According to r2SCAN+rVV10//rev-vdW-DF2, the reaction Al(CH3)2Cl* → Al(CH3)2* + Cl* on Al-terminated γ-TiAl(110) precovered with 17.5 Al per nm² (periodic surface cell of 1.37 square nanometres) (remark: the same calculation in rev-vdW-DF2 missed its lab check on clean surfaces' barriers; the slab's lower magnetic state isn't used) has a transition-state energy relative to the gas-phase reactant of -0.81 eV and a change in transition-state energy from the clean surface, with both energies relative to the gas of 0.43 eV.
According to rev-vdW-DF2, the reaction HCHO* → HCO* + H* on Mo(110) precovered with 2.3 (Cp) per nm² (1.75 nm² cell) (remark: this method missed its lab check on clean surfaces' barriers; any barrier to entering the layer is left out) has a transition-state energy relative to the gas-phase reactant of -2.00 eV.
According to RPBE//rev-vdW-DF2, the reaction N2H4* → 2 NH2* on Rh(111) precovered with 1.3 hfac per nm² (1.57 nm² cell, hfac: hexafluoroacetylacetonate) (remark: any barrier to entering the layer is left out) has a transition-state energy relative to the gas-phase reactant of -0.50 eV.
According to r2SCAN+rVV10//rev-vdW-DF2, the reaction CH3OH* → CH2OH* + H* on Ru(0001) precovered with 2.9 CH2CHCH2 per nm² (1.02 nm² cell) (remark: the same calculation in rev-vdW-DF2 missed its lab check on clean surfaces' barriers; any barrier to entering the layer is left out) has a transition-state energy relative to the gas-phase reactant of 0.09 eV.
At the r2SCAN+rVV10//rev-vdW-DF2 level, the step SiHCl3* → SiHCl2* + Cl* on Cp-precovered CoSi(100) (Co/Si termination, 1.9 Cp nm⁻²) (periodic surface cell of 1.56 square nanometres) (remark: the same calculation in rev-vdW-DF2 missed its lab check on clean surfaces' barriers; any barrier to entering the layer is left out; DFT didn't follow the whole path; the slab's lower magnetic state isn't used) shows a transition-state energy relative to the gas-phase reactant of -0.47 eV.
According to rev-vdW-DF2, the reaction SiH3CH3* → CH3* + SiH3* on Si-terminated tetragonal MoSi2(112) precovered with 6.5 CH3 per nm² (periodic surface cell of 1.24 square nanometres) (remark: this method missed its lab check on clean surfaces' barriers; the layer has a lower arrangement that the search missed; the barrier may be far too high, as the path may not begin at the reactant's lowest pose; the surface itself rearranges; counts from the reactant's rearranged layer; the top may be too high, as its layer is in a higher form than the reactant's; may include a further rebuilding of the surface) has a transition-state energy relative to the gas-phase reactant of 2.67 eV and a change in transition-state energy from the clean surface, with both energies relative to the gas of 1.74 eV.
According to optB88-vdW//rev-vdW-DF2, the reaction Al(EtCp)Cl2* → Al(EtCp)Cl* + Cl* on Al-terminated NiAl(100) (remark: the same calculation in rev-vdW-DF2 missed its lab check) has a transition-state energy relative to the gas-phase reactant of -3.13 eV.
According to RPBE//rev-vdW-DF2, the reaction Ir(C2H4)2(acac)* → Ir(CH3C(O)CC(CH3)O)(C2H4)2* + H* on Ir(111) precovered with 11.2 Al per nm² (1.61 nm² cell, acac: acetylacetonate) (remark: the barrier may be too high, as the path starts above the reactants' lowest state; the surface itself rearranges; the search may have missed a lower arrangement of the layer) has a transition-state energy relative to the gas-phase reactant of 0.65 eV.